First-principles data

* low-k organosilicate glass (SiCOH) with a 2:3 CH3:Si ratio (Si27C18O45H54 supercell), reaction Si-O + H2O → Si-OH + H-O of one molecule with one Si-O bond, at one 1.63 Å bond picked as typical, with the attacked Si bonded to 3 O and 1 C, and the leaving O to 2 Si at an angle of 145° to the bond: r2SCAN on r2SCAN+rVV10 geometries (remark: the same calculation in r2SCAN+rVV10 missed its lab check on reaction energies; the glass is a bond-switching model) reaction energy (from the free gas and the empty glass, negative if favourable) 0.11 eV
* amorphous HfO2 surface bearing 6.7 OH groups per nm², reaction Ru(tmm)(CO)3 → Ru(tmm)(CO)2* + CO (Ru(tmm)(CO)3 = tricarbonyl(trimethylenemethane)ruthenium) at a full inhibitor layer of 3-hexyne (bound by hexyne + H* → C6H11*; 2.5 per nm²), 1.19 nm² cell, gas at 10 Pa: transition-state theory on optB88-vdW//r2SCAN+rVV10 (remark: not checked against measurements; a higher saddle may lie on the way; from a constrained structure, not a true saddle; one patch of a glass that a learned potential made; with estimated vibrations) log10 of the rate constant of the reaction from the adsorbed state in s⁻¹ (250 °C) -19.8